Relaxed structures from a DFT study of an O vacancy near the interface of HfO2 on GaN(0001)

They can include metastable forms and reference structures, such as a clean host or a free molecule. Learned potentials proposed many of the starting structures, and made any amorphous part.

A periodic cell (Ga150H8Hf72N150O145), relaxed in HSE06:
525
Lattice="11.037 11.47 0 -11.92 11.47 0 0.3635 -0.1144 23.3649" pbc="T T T"
N -2.546 2.594 0.066
N 2.552 3.971 0.103
N -0.521 4.717 0.13
N -6.59 6.379 0.113
N 1.815 7.017 0.148
N -1.247 7.873 0.121
N 0.979 10.249 0.136
N -10.505 10.25 0.096
N -5.21 11.893 0.087
N 6.262 11.886 0.104
N -2.974 14.07 0.092
N 5.344 14.818 0.069
N -6.158 14.851 0.086
N 2.126 15.443 0.117
N -1.684 19.337 0.07
N 0.557 1.596 0.179
N 4.864 6.394 0.164
N -4.492 8.64 0.221
N 6.99 8.636 0.207
N -7.323 9.344 0.215
N 0.114 13.049 0.209
N -0.945 16.187 0.159
N 1.39 18.491 0.16
N -3.485 5.638 0.28
N 4.145 9.34 0.251
N -2.161 10.923 0.349
N 9.318 10.923 0.331
N -3.922 17.106 0.275
N -8.267 12.447 0.358
N 3.215 12.44 0.386
Ga 4.355 4.569 0.727
Ga 0.543 8.424 0.719
Ga -2.678 9.08 0.748
Ga 3.937 16.027 0.711
Ga 0.092 19.897 0.687
Ga -3.103 20.541 0.726
Ga -0.768 2.908 0.805
Ga 1.244 5.251 0.797
Ga -1.658 6.098 0.829
Ga -8.701 10.595 0.752
Ga 2.778 10.594 0.791
Ga -3.446 12.314 0.794
Ga 8.032 12.31 0.785
Ga -1.193 14.378 0.836
Ga -4.384 15.257 0.781
Ga 7.108 15.252 0.774
Ga 0.816 16.725 0.808
Ga -2.091 17.582 0.817
Ga -4.857 6.861 0.948
Ga 3.518 7.596 0.925
Ga -5.652 10.081 0.852
Ga 5.833 10.078 0.86
Ga -6.544 13.096 0.869
Ga 4.939 13.082 0.895
Ga -9.688 13.667 0.895
Ga 1.795 13.665 0.903
Ga 3.112 19.074 0.895
Ga -11.824 11.39 0.977
Ga -0.35 11.377 1.012
Ga -5.296 18.329 0.954
N 4.433 4.572 2.726
N 0.506 8.388 2.721
N -2.604 9.133 2.742
N 4.003 16.039 2.713
N 0.063 19.86 2.698
N -3.044 20.601 2.725
N -0.81 3.002 2.782
N -3.908 3.812 2.752
N 1.347 5.313 2.763
N -1.706 6.097 2.783
N 3.562 7.618 2.844
N -5.66 9.976 2.803
N 5.819 9.971 2.81
N -8.758 10.664 2.751
N 2.721 10.663 2.78
N -3.459 12.231 2.761
N 8.021 12.23 2.755
N -6.55 13.009 2.802
N 4.931 13.007 2.821
N -9.659 13.726 2.83
N 1.821 13.725 2.839
N -1.249 14.47 2.801
N -4.353 15.282 2.756
N 0.912 16.782 2.767
N -2.148 17.569 2.776
N 3.133 19.087 2.819
N -4.819 6.854 2.852
N -0.381 11.41 2.905
N -5.262 18.323 2.856
N -0.822 22.884 2.876
Ga -2.581 2.533 3.409
Ga 2.687 4.056 3.407
Ga -0.401 4.796 3.415
Ga -3.463 5.585 3.429
Ga 4.88 6.33 3.435
Ga 1.783 7.097 3.416
Ga -1.261 7.89 3.391
Ga -4.357 8.663 3.418
Ga 7.127 8.661 3.417
Ga -7.43 9.418 3.401
Ga 4.05 9.415 3.419
Ga 0.975 10.133 3.443
Ga -2.178 10.911 3.425
Ga 9.306 10.91 3.407
Ga -5.216 11.744 3.431
Ga 6.268 11.739 3.436
Ga -8.319 12.445 3.403
Ga 3.16 12.446 3.42
Ga -3.026 14.004 3.415
Ga -6.132 14.803 3.395
Ga 5.354 14.803 3.397
Ga 2.254 15.526 3.403
Ga -0.841 16.27 3.412
Ga -3.904 17.055 3.429
Ga 4.443 17.799 3.427
Ga 1.349 18.574 3.392
Ga -1.7 19.361 3.38
Ga 0.532 21.606 3.416
Ga 0.496 1.747 3.457
Ga 0.058 13.215 3.472
N 0.496 1.76 5.399
N 2.703 4.063 5.368
N -0.387 4.815 5.38
N -3.465 5.591 5.381
N 4.908 6.35 5.382
N 1.81 7.107 5.378
N -1.262 7.882 5.363
N -4.348 8.646 5.374
N 7.131 8.644 5.373
N -7.433 9.402 5.359
N 4.046 9.401 5.376
N 0.954 10.153 5.396
N -2.155 10.923 5.378
N 9.324 10.923 5.363
N -5.219 11.708 5.373
N 6.262 11.705 5.378
N -8.319 12.457 5.356
N 3.161 12.455 5.369
N 0.056 13.227 5.411
N -3.023 13.995 5.378
N 8.458 13.996 5.374
N -6.118 14.779 5.351
N 5.365 14.777 5.352
N 2.266 15.531 5.363
N -0.83 16.284 5.376
N -3.909 17.059 5.381
N 4.469 17.82 5.374
N 1.37 18.579 5.358
N -1.705 19.352 5.351
N 0.511 21.626 5.372
Ga 2.275 2.266 5.981
Ga -0.819 3.04 6.033
Ga 4.473 4.57 5.997
Ga 1.375 5.328 6.018
Ga -1.698 6.103 6.016
Ga -4.8 6.867 6.007
Ga 6.677 6.866 6.01
Ga 3.58 7.624 6.01
Ga 0.493 8.376 6.032
Ga -2.587 9.146 6.028
Ga 8.892 9.147 6.018
Ga -5.672 9.919 5.999
Ga 5.809 9.916 6.007
Ga -8.758 10.672 5.99
Ga 2.723 10.67 6.009
Ga -0.384 11.432 6.005
Ga 11.094 11.434 5.989
Ga -3.459 12.206 6.018
Ga 8.023 12.206 6.012
Ga -6.55 12.981 5.969
Ga 4.932 12.979 5.973
Ga 1.836 13.736 5.986
Ga -1.262 14.509 6.033
Ga -4.348 15.272 5.997
Ga 7.134 15.274 5.996
Ga 4.035 16.039 5.99
Ga 0.935 16.799 6.002
Ga -2.141 17.573 6.008
Ga 3.139 19.095 5.992
Ga 0.052 19.849 6.01
N 2.282 2.268 7.928
N 4.489 4.571 7.942
N -5.675 9.911 7.948
N -8.761 10.674 7.936
N 11.097 11.452 7.943
N -6.535 12.964 7.909
N 4.947 12.962 7.913
N 1.843 13.735 7.93
N -4.336 15.266 7.95
N 7.147 15.271 7.948
N 4.052 16.039 7.933
N -0.804 3.049 8.007
N 1.384 5.335 7.986
N -1.698 6.103 7.981
N -4.799 6.873 7.968
N 6.676 6.87 7.971
N 3.582 7.625 7.974
N 0.492 8.379 7.992
N -2.582 9.153 7.986
N 8.894 9.154 7.975
N 5.806 9.908 7.956
N 2.722 10.672 7.957
N -0.379 11.448 7.958
N -3.451 12.19 7.97
N 8.03 12.194 7.965
N -1.248 14.513 8.006
N 0.941 16.8 7.97
N -2.143 17.57 7.971
N 3.139 19.094 7.955
N 0.047 19.851 7.968
Ga -8.298 12.466 8.531
Ga 3.183 12.467 8.542
Ga -6.114 14.742 8.539
Ga 5.37 14.742 8.533
Ga 2.291 15.515 8.539
Ga 0.534 1.748 8.589
Ga 2.728 4.047 8.552
Ga -0.379 4.85 8.645
Ga -3.471 5.596 8.586
Ga 4.908 6.354 8.607
Ga 1.827 7.121 8.628
Ga -4.351 8.662 8.631
Ga 7.131 8.657 8.631
Ga -7.434 9.407 8.587
Ga 4.05 9.405 8.61
Ga 0.946 10.179 8.576
Ga -2.122 10.926 8.641
Ga 9.358 10.926 8.631
Ga -5.229 11.685 8.583
Ga 6.255 11.683 8.583
Ga 0.095 13.217 8.593
Ga -3.027 13.972 8.581
Ga 8.454 13.976 8.577
Ga -0.824 16.314 8.63
Ga -3.916 17.062 8.582
Ga 4.467 17.824 8.588
Ga 1.379 18.589 8.597
Ga -1.722 19.351 8.635
Ga 0.501 21.651 8.556
Ga -1.277 7.881 8.656
N 2.763 4.035 10.489
N -3.489 5.59 10.538
N -7.447 9.413 10.542
N 0.948 10.195 10.512
N -5.217 11.67 10.528
N 6.269 11.665 10.528
N -8.271 12.47 10.454
N 3.211 12.475 10.467
N 8.457 13.958 10.546
N -6.104 14.722 10.467
N 5.382 14.72 10.459
N 2.331 15.503 10.473
N -3.936 17.052 10.531
N 0.497 21.666 10.49
N 0.568 1.762 10.562
N 4.886 6.353 10.575
N 1.816 7.122 10.615
N -1.279 7.882 10.617
N -4.358 8.678 10.582
N 7.126 8.668 10.582
N 4.045 9.416 10.569
N -2.092 10.935 10.605
N 9.385 10.934 10.594
N 0.133 13.23 10.566
N -3.023 13.949 10.551
N -0.811 16.321 10.639
N 4.444 17.824 10.553
N 1.358 18.584 10.58
N -1.728 19.35 10.591
N -0.363 4.863 10.657
Ga -4.365 15.249 11.047
Ga 2.376 2.258 11.113
Ga -0.799 3.032 11.06
Ga 4.523 4.525 11.126
Ga -4.806 6.895 11.137
Ga 6.677 6.889 11.15
Ga 0.481 8.45 11.145
Ga -8.77 10.713 11.08
Ga 2.718 10.717 11.097
Ga 1.937 13.737 11.121
Ga -1.24 14.493 11.062
Ga 7.114 15.256 11.051
Ga 4.092 15.997 11.109
Ga 1.031 16.744 11.116
Ga 0.03 19.919 11.108
Ga 1.48 5.284 11.157
Ga 3.585 7.659 11.233
Ga 11.142 11.447 11.249
Ga -3.475 12.135 11.163
Ga 8.012 12.144 11.154
Ga -6.522 12.956 11.162
Ga 4.966 12.955 11.159
Ga 3.126 19.122 11.177
Ga -1.768 6.124 11.309
Ga -2.596 9.16 11.341
Ga 8.887 9.158 11.331
Ga -5.706 9.938 11.258
Ga 5.793 9.931 11.265
Ga -0.331 11.447 11.257
Ga -2.21 17.59 11.284
O -0.877 2.811 12.908
H -2.624 9.251 12.895
H 8.854 9.26 12.887
O -8.981 11.015 12.865
O 2.536 11.018 12.886
O -1.308 14.243 12.908
O -4.391 15.141 12.919
O 7.084 15.164 12.92
O 4.378 15.698 12.934
O 1.625 16.727 12.922
O 2.519 2.348 13.001
O 2.094 5.292 12.967
O -5.054 6.903 12.978
O 6.432 6.893 12.995
O 0.669 8.634 13.019
O -6.555 12.739 12.966
O 4.956 12.711 12.96
O 2.077 13.861 13.016
O -7.135 15.694 12.954
O 0.185 20.096 12.981
O 0.332 0.084 13.12
O -2.194 6.249 13.09
O 3.445 7.89 13.121
O -5.842 9.924 13.117
O 5.738 9.884 13.14
O -0.081 11.546 13.126
O -3.611 12.073 13.086
O 7.881 12.103 13.069
O -2.644 17.728 13.052
O 2.952 19.328 13.058
Hf 1.583 7.062 13.917
Hf -3.089 13.929 13.895
Hf 8.385 13.951 13.895
Hf 1.09 18.506 13.865
Hf 0.707 1.956 13.954
Hf 0.268 13.394 13.974
Hf -5.026 5.116 14.082
Hf -5.489 16.549 14.064
Hf -6.338 8.047 14.161
Hf 5.222 8.044 14.244
Hf -8.024 12.313 14.154
Hf 3.505 12.3 14.176
Hf -10.263 10.199 14.331
Hf 2.912 15.811 14.311
Hf 3.374 4.366 14.392
Hf 1.267 10.21 14.367
O 4.724 6.059 14.63
Hf -4.61 11.095 14.615
Hf 6.9 11.066 14.573
O 4.279 17.513 14.597
O -0.006 6.018 14.717
O -0.477 17.444 14.662
O -2.466 4.118 15.044
Hf -2.013 6.177 15.02
O -4.664 9.019 14.968
O -2.87 15.552 15.035
Hf -2.492 17.678 14.99
O 1.505 3.467 15.123
O 6.846 9.042 15.129
O 1.458 12.281 15.148
O -8.429 10.495 15.174
O 3.125 10.489 15.206
O -10.094 12.307 15.172
O 1.055 14.87 15.199
O -1.008 1.835 15.325
O -1.447 13.3 15.348
O 3.558 14.009 15.438
O 1.987 17.364 15.386
O 1.028 19.749 15.436
O 2.439 5.945 15.468
O 1.487 8.301 15.514
O -6.364 11.866 15.537
O 5.192 11.866 15.549
O -4.182 13.186 15.494
O 7.341 13.24 15.524
O -7.977 13.986 15.477
O -4.484 17.667 15.515
O -4.018 6.309 15.567
O -0.147 10.172 15.804
O 8.573 10.817 15.777
O -5.963 15.547 15.75
O 5.6 15.582 15.774
O -2.942 10.743 15.868
O -0.539 21.63 15.859
O -7.197 8.407 16.072
O 4.306 8.428 16.163
O -2.214 19.404 16.182
Hf 0.721 4.938 16.345
O -1.795 7.932 16.258
Hf 0.253 16.414 16.302
Hf -3.651 8.869 16.648
Hf 10.309 11.684 16.625
Hf -1.212 11.663 16.667
Hf -5.936 13.697 16.681
Hf 5.616 13.723 16.704
Hf 8.007 9.098 16.826
Hf -7.302 10.396 16.844
Hf -2.093 3.135 16.886
O -1.432 5.197 16.894
Hf 4.267 10.442 16.885
Hf -2.55 14.631 16.887
O -1.953 16.774 16.858
Hf 2.987 7.187 17.021
Hf 2.106 13.695 17.016
Hf 2.528 18.608 16.955
O -5.258 10.181 17.129
Hf -9.455 13.669 17.061
Hf -0.012 8.612 17.197
Hf -0.456 19.995 17.158
O 4.677 5.914 17.322
O 6.32 10.225 17.265
O 4.198 17.339 17.288
O 0.021 3.397 17.428
O 2.458 4.344 17.352
Hf -4.805 5.488 17.401
O 1.973 15.807 17.363
Hf -5.23 16.957 17.367
O 0.382 18.081 17.386
O 0.402 12.733 17.529
O -4.385 14.961 17.53
O 0.869 1.026 17.623
O 0.665 6.582 17.559
O 7.112 14.952 17.59
O -8.364 12.008 17.699
O 3.113 12.008 17.711
O -0.572 15.146 17.665
O 7.011 7.551 17.811
O 1.609 20.391 17.838
O -4.603 7.535 17.885
O 1.99 8.88 17.922
O -2.106 12.934 18.023
O 9.356 12.899 18.007
O -1.785 21.506 18.028
O -7.501 14.303 18.113
O 4.005 14.344 18.08
O -0.853 10.241 18.188
O -5.796 12.414 18.345
O 5.63 12.411 18.362
O -3.291 9.597 18.665
Hf 3.853 4.755 18.782
O -3.065 5.866 18.79
O -7.074 9.878 18.846
Hf 3.374 16.24 18.788
Hf -1.098 5.741 18.858
O 4.39 9.826 18.853
Hf -1.569 17.055 18.879
O -3.515 17.286 18.863
O 2.62 18.22 19.034
O 3.055 6.712 19.082
O -1.081 7.749 19.14
O -1.218 19.066 19.072
Hf 0.036 2.225 19.154
Hf -5.111 10.59 19.152
Hf -0.379 13.739 19.192
O -6.033 16.34 19.234
O 5.422 16.376 19.237
O 2.098 2.701 19.3
Hf 6.332 10.601 19.261
O 1.758 14.172 19.336
O -1.327 3.791 19.539
Hf -7.584 12.639 19.594
Hf 3.873 12.72 19.601
Hf -3.591 7.64 19.7
Hf -8.621 8.897 19.687
O -1.867 15.155 19.678
Hf -4.209 19.036 19.726
Hf 2.821 8.939 19.752
Hf 9.511 10.472 19.912
Hf -1.841 10.49 19.952
O -0.112 0.495 20.215
O -0.531 12.051 20.313
O -5.063 8.946 20.435
O -9.22 10.646 20.351
O 2.288 10.696 20.402
O -3.565 11.65 20.427
O 6.353 8.937 20.491
O 7.875 11.655 20.475
O -6.212 11.543 20.73
O -6.38 13.976 20.69
O 5.112 14.045 20.674
O 0.96 16.598 20.742
O 1.325 5.075 20.796
O 5.222 11.612 20.786
O -2.903 20.118 20.796
O 3.883 4.686 20.931
O 1.306 7.864 20.856
O 0.936 19.388 20.9
O -2.474 8.771 21.016
O 3.485 16.205 20.956
O -1.409 5.925 21.052
O -7.464 7.905 21.114
Hf -5.777 15.862 21.146
Hf 5.721 15.94 21.134
O -1.834 17.348 21.072
O -4.579 6.498 21.177
O 3.949 7.921 21.164
O 7.514 14.936 21.25
O -5.135 17.923 21.225
Hf -1.069 19.292 21.227
O 0.158 2.781 21.253
Hf -0.672 7.87 21.338
O -0.348 9.894 21.278
O -8.987 12.915 21.297
O -0.21 14.335 21.292
O -4.001 14.881 21.291
O -0.888 21.333 21.263
Hf 2.111 3.305 21.425
Hf 2.599 6.416 21.427
O 2.509 12.951 21.365
Hf 1.729 14.828 21.432
Hf -4.833 12.807 21.498
Hf 6.613 12.867 21.541
Hf 2.204 17.924 21.467
Hf -1.466 3.939 21.612
Hf -10.535 11.378 21.572
Hf 0.977 11.443 21.644
Hf -1.918 15.381 21.693
Hf -5.699 8.045 22.066
Hf 5.709 8.027 22.133
H -3.211 5.753 22.654
H -1.684 10.796 22.706
H 9.794 10.798 22.687
H -7.965 12.434 22.706
H 3.532 12.421 22.733
H -3.662 17.223 22.651
